Simulation summary

compound	case	theory	remark	result
amorphous In-Zn-O with In:Zn = 1:2	O atom (of those within 4 Å) whose 1s level changes most at an O vacancy holding one H (charge -1; with two electrons trapped on metals)	LAK ΔSCF on r2SCAN geometries	not checked against measurements; a learned potential made the glass; without the cell's charged background, about 0.2 eV higher per unit of positive charge; most sites may ionize in a larger cell; some sites include a lasting rearrangement of the glass; most sites are probably less stable than at charge +1	mean O 1s core-level binding-energy shift over the 3 sites bonded to 4 Zn (relative to the O mean in the defect-free film) -0.15 eV
amorphous In-Ga-O with In:Ga = 2:1	hydroxyl's O at interstitial H (charge +1)	r2SCAN ΔSCF	a learned potential made the glass; without the cell's charged background, about 0.2 eV higher per unit of positive charge; some sites include a lasting rearrangement of the glass	ΔE_B(O 1s) relative to the O average in the defect-free film (mean of 33 sites) 1.44 eV; O 1s core-level shift (CLS) from the mean O 1s BE of the defect-free film, minimum across 33 sites 0.82 eV; shift in O 1s core-electron binding energy (ΔCEBE) from the O average of the film without defects, maximum of 33 sites 2.08 eV; mean O 1s core-level binding-energy shift over the 7 sites bonded to 2 In (relative to the O mean in the defect-free film) 1.18 eV; chemical shift of the O 1s binding energy with respect to its average in the defect-free film, averaged over the 4 O atoms bound to 2 In and 1 Ga 1.69 eV; mean O 1s core-level binding-energy shift over the 11 sites bonded to 3 In (relative to the O mean in the defect-free film) 1.40 eV
Al2O3 on a 4H-SiC(0001) substrate	O atom (bonded to 3 Al at 1.76 to 1.89 Å; 3.9 Å from the defect's centre; 4.3 Å into the amorphous Al2O3 from the interface at the C face (000-1) of 4H-SiC) at an O vacancy (charge 0; 2.1 Å into the amorphous Al2O3 from the interface at the C face (000-1) of 4H-SiC) in a stack	r2SCAN ΔSCF on HSE06 geometries	atoms' shifts narrowly missed their lab check; one small model of the interface	O 1s CLS vs. the same atom with the defect absent 0.12 eV
amorphous InGaZnO_x (In/Ga/Zn molar ratio 1/2/1)	O atom (neighbours Ga at 1.88 Å (which has 4 O), In at 2.07 Å (4 O), Zn at 2.09 Å (4 O), Ga at 2.11 Å (5 O); 2.47 Å from the defect) at an O vacancy (charge +2; the missing O was bonded to 2 In, 1 Ga and 1 Zn; nearest metals Ga at 2.1 Å, In at 2.3 Å, Zn at 2.6 Å, In at 3.1 Å and Zn at 3.3 Å)	LAK ΔSCF on r2SCAN geometries	not checked against measurements; a learned potential made the glass; without the cell's charged background, about 0.2 eV higher per unit of positive charge	ΔE_B(O 1s) with respect to the pristine-film O average 0.85 eV
α-cristobalite SiO2(101) with 4.9 single silanols per nm²	O atom (in C10H26MoN3O; bonded to H and Mo; accepting 2 H bonds from O, donating an H bond to O) of the adsorbed product of the step O-Mo(NtBu)2(NMe2)* + H2O → O-Mo(NtBu)(NHtBu)(NMe2)(OH)* (earlier: Mo(NtBu)2(NMe2)2 binds at O-H and loses NMe2 as HNMe2), coverage 0.61 per nm²	PBEsol ΔSCF on r2SCAN+rVV10 geometries	not checked against measurements; the product may have lower forms	shift in O 1s core ionisation energy relative to oxygen attached to 2 H in H2O gas -3.39 eV
HfO2/SiO2 on Si0.5Ge0.5(001) strained to Si	O atom (bonded to 2 Si at 1.65 to 1.66 Å with an angle of 142°; 2.1 Å from the defect's centre; 0.1 Å into the Si0.5Ge0.5 from the Si0.5Ge0.5/SiO2 interface at the channel's upper face) at a Si dangling bond (backed by one Ge, one O and one Si) with added F (charge 0; 0.2 Å into the Si0.5Ge0.5 from the Si0.5Ge0.5/SiO2 interface at the channel's upper face) in a stack	HSE06 ΔSCF	atoms' shifts narrowly missed their lab check; one small model of the interface; the alloy is an ordered stand-in	O 1s CLS vs. the same atom with the defect absent 0.17 eV
amorphous InGaZnO_x (In/Ga/Zn molar ratio 3/2/1)	O atom (neighbours Zn at 1.99 Å (which has 4 O), In at 2.07 Å (6 O), In at 2.11 Å (6 O), In at 2.61 Å (5 O); 2.44 Å from the defect) at interstitial H (charge -1; as H on metal; nearest metals In at 1.8 Å, In at 1.9 Å, Zn at 3.0 Å, In at 3.2 Å and Ga at 3.2 Å)	LAK ΔSCF on r2SCAN geometries	not checked against measurements; a learned potential made the glass; usually not the lowest form at this charge; includes a lasting rearrangement of the glass; without the cell's charged background, about 0.2 eV higher per unit of positive charge	ΔE_B(O 1s) with respect to the pristine-film O average -0.21 eV
a-SiO2/a-InGaZnO4 stack	O atom (bonded to 1 Si at 1.65 Å and 2 In at 2.15 to 2.18 Å; 3.9 Å from the defect's centre; 1.5 Å into the amorphous SiO2 from the interface) at an O vacancy with added H (charge +3; 1.8 Å into the amorphous InGaZnO4 from the interface) in a stack	PBEsol ΔSCF on HSE06 geometries	atoms' shifts narrowly missed their lab check; one small model of the interface; includes a wider rearrangement of the stack; atoms move off their sites; the passivant doesn't stay bonded at the defect; a lower structure may be missing; a final state kept from drawing electrons into an empty level	O 1s CLS vs. the same atom with the defect absent 1.06 eV; O 1s chemical shift due to initial-state effects, relative to the same atom in the defect-free system 1.07 eV; screening part of the defect-induced O 1s core-level shift (same atom, with vs. without the defect) -0.01 eV
SiO2-covered Si(001)	O atom (bonded to 2 Si at 1.61 to 1.62 Å with an angle of 138°; 3.8 Å from the defect's centre; 0.3 Å into the Si from the interface) at C on Si's site with added H (charge 0; spin moment 1 μB; 3.7 Å into the Si from the interface) in a stack	HSE06 ΔSCF	atoms' shifts narrowly missed their lab check; one small model of the interface; the mean of any spin-split line	O 1s CLS vs. the same atom with the defect absent -0.02 eV
hydroxylated hexagonal La2O3(0001), with 10.0 OH per nm²	O atom (in CH4AlO; bonded to H and Al, and to La of the surface; accepting 2 H bonds from O) of the adsorbed product of the step O-AlMe2* + H2O → O-AlMe(OH)* + CH4 (earlier: AlMe3 monomer binds at O-H and loses Me as CH4), coverage 0.83 per nm²	r2SCAN ΔSCF on r2SCAN+rVV10 geometries	not checked against measurements; one of several forms of this termination; the surface is metastable, as it has a lower form; the product may have lower forms; a little less sure, as it converged slowly	shift in O 1s core ionisation energy relative to oxygen attached to 2 H in H2O gas -3.98 eV; core-hole screening part of the O 1s CLS relative to O coordinated to 2 H in an isolated H2O molecule -2.67 eV
HfO2/SiO2 on strained Si0.75Ge0.25(001) with the in-plane lattice constant of Si	O atom (bonded to 2 Si at 1.65 to 1.67 Å with an angle of 138°; 2.4 Å from the defect's centre; 0.1 Å into the Si0.75Ge0.25 from the Si0.75Ge0.25/SiO2 interface at the channel's upper face) at a Si dangling bond (backed by one Ge, one O and one Si) with added Br (charge 0; 0.2 Å into the Si0.75Ge0.25 from the Si0.75Ge0.25/SiO2 interface at the channel's upper face) in a stack	PBEsol ΔSCF on HSE06 geometries	atoms' shifts narrowly missed their lab check; one small model of the interface; the alloy is an ordered stand-in; includes this model's interface dipole	O 1s BE shift vs. the mean BE inside defect-free a-SiO2 on the channel's top surface -0.85 eV; ΔE_IS(O 1s) relative to the mean line in defect-free amorphous SiO2 on the channel's upper face 0.28 eV; final-state part of the O 1s CLS referenced to the defect-free amorphous SiO2 mean line on the channel's upper face -1.13 eV
m-HfO2(001) on a-SiO2	O atom (bonded to 1 Si at 1.62 Å and 2 Hf at 2.19 to 2.23 Å; 2.3 Å from the defect's centre; at the interface) at an O vacancy (charge +1; spin moment 1 μB; 0.7 Å into the monoclinic HfO2 from the interface) in a stack	r2SCAN ΔSCF on HSE06 geometries	atoms' shifts narrowly missed their lab check; one small model of the interface; the mean of any spin-split line	O 1s CLS vs. the same atom with the defect absent 0.81 eV
Si4O5N2-covered Si(001)	O atom (bonded to 2 Si at 1.65 to 1.67 Å with an angle of 143°; 2.4 Å from the defect's centre; 0.4 Å into the Si from the interface) at interstitial H (charge 0; spin moment 1 μB; at the interface) in a stack	PBEsol ΔSCF on HSE06 geometries	atoms' shifts narrowly missed their lab check; one small model of the interface; the mean of any spin-split line; atoms move off their sites	O 1s CLS vs. the same atom with the defect absent 0.24 eV
amorphous Ga-Zn-O with Ga:Zn = 1:2	O atom (neighbours Zn at 1.93 Å (which has 4 O), Zn at 1.97 Å (4 O), Zn at 2.14 Å (5 O), Zn at 2.24 Å (4 O); 2.74 Å from the defect) at interstitial H (charge -1; as H on metal; nearest metals Zn at 1.6 Å, Zn at 1.7 Å, Zn at 2.3 Å, Zn at 2.5 Å and Ga at 2.9 Å)	r2SCAN ΔSCF	not checked against measurements; a learned potential made the glass; usually not the lowest form at this charge; without the cell's charged background, about 0.2 eV higher per unit of positive charge	ΔE_B(O 1s) with respect to the pristine-film O average -1.01 eV
amorphous InGaZnO_x (In/Ga/Zn molar ratio 1/3/6)	O atom (neighbours Zn at 1.91 Å (which has 4 O), In at 2.09 Å (5 O), In at 2.10 Å (5 O); 1.72 Å from the defect) at an O vacancy (charge +2; the missing O was bonded to 3 In and 1 Zn; nearest metals Zn at 2.4 Å, In at 2.4 Å, In at 2.5 Å, In at 2.7 Å and In at 2.9 Å)	LAK ΔSCF on r2SCAN geometries	not checked against measurements; a learned potential made the glass; includes a lasting rearrangement of the glass; without the cell's charged background, about 0.2 eV higher per unit of positive charge	ΔE_B(O 1s) with respect to the pristine-film O average -0.46 eV
amorphous In-Zn-O with In:Zn = 1:5	O atom (neighbours Zn at 1.88 Å (which has 3 O), Zn at 2.03 Å (4 O), Zn at 2.03 Å (5 O), In at 2.15 Å (6 O)), defect-free, melt-quenched sample 6	HSE06 ΔSCF on r2SCAN geometries	not checked against measurements; a learned potential made the glass	ΔE_B(O 1s) with respect to the pristine-film O average -0.02 eV